Q: What does PBEsol give for NaLi2IrH6 (sodium lithium iridium hydride) (space group No. 164) (remark: doubtful: two programs disagree under PBEsol)?
A: The harmonic average of the effective mass of holes over crystal directions is 1.832 m0.

Q: What does MVS give for Be2AsN3 (space group Cmc21)?
A: The harmonic average of the effective mass of holes over crystal directions is 0.680 m0.

Q: What does r2SCAN+rVV10 give for HP-Bi2O3 (space group No. 159)?
A: The harmonic average of the effective mass of holes over crystal directions is 1.093 m0.

Task: estimate the LDA result for C4H20Al4Cl2P2O6 (space group No. 2) (remark: doubtful).
Answer: harmonic average of the effective mass of holes over crystal directions 2.470 m0